Within PET-MAD-S 1.6 (machine-learned potential), ordered In₀.₂₅Al₀.₇₅N (space group P3m1, #156) is found to have a cell volume per atom of 11.6 Å³ per atom.
Within PET-MAD-S 1.6 (machine-learned potential), Ga₆S₇ (space group P2₁/m, #11) (at 6 GPa) is found to have a cell volume per atom of 17.4 Å³ per atom.
Within WC, ordered SnS₀.₅Te₀.₅ (space group P4/mmm, #123) is found to have a cell volume per atom of 27.7 Å³ per atom.
ordered Cd₀.₇₅Hg₀.₂₅S₀.₅Se₀.₅ (space group Pmm2, #25) (-0.75% biaxial strain in the (100) plane) was studied in MACE-MPA-0 (machine-learned potential), where its cell volume per atom equals 28.2 Å³ per atom.
NiHg₂OF₄ (space group Cmc2₁, #36) was studied in PBE+U, where its cell volume per atom equals 17.4 Å³ per atom.
Within SCAN, CSi₃ (space group P4̄m2, #115) is found to have a cell volume per atom of 14.7 Å³ per atom.
Within CHGNet 0.3.0 (machine-learned potential), CuRu (space group Pm3̄m, #221) (at 12 GPa) is found to have a cell volume per atom of 12.5 Å³ per atom.
ordered AgIn₀.₅Ga₀.₅Te₂ (space group Fmm2, #42) (+1.2% uniaxial strain along [010]) was studied in DFT-LDA, where its cell volume per atom equals 30.6 Å³ per atom.
ReSnS₄ (space group P6̄m2, #187) (+3% uniaxial strain along [1-100]) was studied in PBE+D3(BJ), where its cell volume per atom equals 19.8 Å³ per atom.
Within GFN1-xTB (tight binding), GaIn₅N₆ (space group P3m1, #156) (+0.5% uniaxial strain along [0001]) is found to have a cell volume per atom of 16.6 Å³ per atom.
ScBN₂ (space group R3̄m, #166) was studied in GGA-PBEsol, where its cell volume per atom equals 8.2 Å³ per atom.
Within r²SCAN+rVV10+SOC, ordered PbS₀.₅Se₀.₅ (space group Pmmn, #59) (at 1.5 GPa) is found to have a cell volume per atom of 26.7 Å³ per atom.
Within r²SCAN, Li3Fe3PdO8 (space group R-3m) (+0.8% biaxial strain in the (0001) plane) is found to have a cell volume per atom of 9.9 Å³ per atom.
ZrSnCa₂O₆ (space group Fm3̄m, #225) was studied in r²SCAN, where its cell volume per atom equals 13.4 Å³ per atom.
Within GGA-PBE, Ti2Ru4PtAl3 (space group R3m) (+3% uniaxial strain along [0001]) is found to have a cell volume per atom of 14.3 Å³ per atom.
Within GGA-PBEsol, ordered InP₀.₅As₀.₅ (space group P4̄m2, #115) (+0.75% uniaxial strain along [001]) is found to have a cell volume per atom of 26.8 Å³ per atom.